DFT results

We ran PBEsol on r²SCAN geometries on Ag on the Al site in AlNi (No. 221) (rich limits from the elemental reference phases or the onset of spontaneous vacancy formation, neglecting secondary compound phases) (remark: not checked against measurements) and found that its solution energy (Ni-rich, Ag from bulk Ag) is 0.35 eV and its solution energy (Al-rich, Ag from bulk Ag) is 1.47 eV.